DFT results

Al<sub>2</sub>PBi [No. 122], P-site Si, on 1 of 8 sublattice sites; r2SCAN meta-GGA; substitution energy 2.14 eV
MgScInS<sub>4</sub> (magnesium scandium indium sulfide) [No. 74], S-site Te (next to 1 In, 1 Mg and 2 Sc), on 1 of 16 sublattice sites; HSE06 hybrid DFT (remark: doubtful: it includes the strain energy of another functional's geometry); substitution energy 1.41 eV
L12 Pd3Sn [Pm-3m], Mo substituting for Pd, 1 in 24; MS1 (remark: doubtful: it includes the strain energy of another functional's geometry); substitution energy 1.96 eV
TiNiAl2 [P3m1], Zn substituting for Ni, 1 in 9; SevenNet-0 (machine-learned potential); substitution energy 0.80 eV
zeta-Cu<sub>10</sub>Sn<sub>3</sub> [No. 176], Sn-site As, on 1 of 6 sublattice sites; PET-MAD-S 1.6 (machine-learned potential); substitution energy 0.42 eV
Ag<sub>2</sub>AlTeSe<sub>4</sub> [No. 1], Al-site Si, on 1 of 4 sublattice sites; HSE06 hybrid DFT; substitution energy 0.53 eV
HgZnSe<sub>2</sub> (mercury zinc selenide) [No. 122], Hg-site Bi, on 1 of 10 sublattice sites; r2SCAN meta-GGA; substitution energy 1.30 eV
SrPt2ZnIn [I-4m2], Hg substituting for Zn, 1 in 5; r2SCAN meta-GGA; substitution energy 0.49 eV
MoSi<sub>7</sub>C<sub>8</sub> [No. 119], Si-site Sb (site 1 of 2), on 1 of 14 sublattice sites; optB88-vdW (remark: doubtful: it includes the strain energy of another functional's geometry); substitution energy 3.86 eV
Cd<sub>4</sub>HgSe<sub>2</sub>Te<sub>3</sub> [No. 8], Te-site As (site 2 of 3), on 1 of 9 sublattice sites; MACE-MPA-0+D3(BJ) (machine-learned potential); substitution energy 0.70 eV
Sc2In3GaN6 [P3m1], Ge substituting for In (site 1 of 3), 1 in 9; DFT (PBEsol); substitution energy 0.83 eV
TaNi<sub>6</sub>Zn intermetallic [No. 187], Zn-site Al, on 1 of 6 sublattice sites; HSE06 hybrid DFT; substitution energy -1.45 eV